## N2O* → NO* + N* step on an Rh(111) slab with 2.5 Me-amd per nm² already adsorbed, 1.57 nm² cell, Me-amd: N,N'-dimethylacetamidinate
optB88-vdW//rev-vdW-DF2 results
remark: the same calculation in rev-vdW-DF2 missed its lab check on clean surfaces' barriers; the clean surface's cell may differ in width
ΔEa,app (covered − clean), with gas-phase reference states: -0.31 eV

## reaction Ir(cod)(Cp)* → Ir(cyclo[CCHCHCHCH])(cod)* + H* on Ir(211) precovered with 5.5 H per nm², 1.82 nm² cell, cod: 1,5-cyclooctadiene
r²SCAN+rVV10//rev-vdW-DF2 results
remark: the same calculation in rev-vdW-DF2 missed its lab check on clean surfaces' barriers; the barrier may be far too high, as the path may not begin at the reactant's lowest pose; the clean surface's value is doubtful
ΔEa,app (covered − clean), with gas-phase reference states: 0.88 eV

## reaction Ru(C2H5)Cp(CO)2* → Ru(C2H5)Cp(CO)* + CO* on Ru(10-15) precovered with 11.8 H per nm², simulation cell of 1.69 nm² in the surface plane
optB88-vdW//rev-vdW-DF2 results
remark: the same calculation in rev-vdW-DF2 missed its lab check on clean surfaces' barriers; the saddle has no imaginary mode on a rigid slab; it binds differently on the clean surface
ΔEa,app (covered − clean), with gas-phase reference states: 1.48 eV

## HI* → H* + I* on CO-precovered Mo(110) (12.5 CO/nm²), simulation cell of 1.12 nm² in the surface plane
r²SCAN+rVV10//rev-vdW-DF2 results
remark: the same calculation in rev-vdW-DF2 missed its lab check on clean surfaces' barriers; the clean surface was searched harder than the layer; the saddle is mainly another motion than the bond's breaking; it binds differently on the clean surface; the clean surface's value is doubtful
ΔEa,app (covered − clean), with gas-phase reference states: 1.22 eV